DFT results

revPBE gives trigonal MoZrN2 (P-3m1) a DOS within ~0.2 eV of EF of 0.313 states/eV per atom and an average electron speed at the Fermi level of 3.622 10⁵ m/s. r2SCAN+rVV10 gives NiSc2O4 (I4/mmm) a DOS within ~0.2 eV of EF of 0.093 states/eV per atom, a degree of spin polarisation around EF of -3.20 % and a max. atomic spin moment ms of 1.580 μB. WC predicts that cubic AlY3P4 (Pm-3m) has a DOS within ~0.2 eV of EF of 0.195 states/eV per atom. PBE gives Ru7Co (P4/mmm) (+1.6% uniaxial strain along [001], other dimensions held) a DOS within ~0.2 eV of EF of 1.139 states/eV per atom. LDA predicts that an atomically thin sheet of FeNiPBr (uniaxial ΔL/L0 = +1.6% along the in-plane direction orthogonal to a shortest lattice vector) has a DOS within ~0.2 eV of EF of 0.617 states/eV per atom, a strain energy per atom of 1.713 meV per atom and a uniaxial stress as force per unit width (positive for tension) of 1.067 N/m. PBE gives monoclinic InAu2Sb (P21/m) (using the Ni2InSb cell parameters) (remark: doubtful) a DOS within ~0.2 eV of EF of 0.367 states/eV per atom. PBEsol gives Ag2Cu3NiSn2 (Amm2) (+2% biaxial strain in the (001) plane) a DOS within ~0.2 eV of EF of 0.409 states/eV per atom and a ⟨σ∥⟩ (tension positive) of 2.613 GPa. r2SCAN predicts that orthorhombic ReW (Cmmm) ((100) biaxial strain, ε = -1%) has a DOS within ~0.2 eV of EF of 0.737 states/eV per atom, an average electron speed at the Fermi level of 7.607 10⁵ m/s, a strain energy per atom of 4.775 meV per atom and a ⟨σ∥⟩ (tension positive) of -5.068 GPa.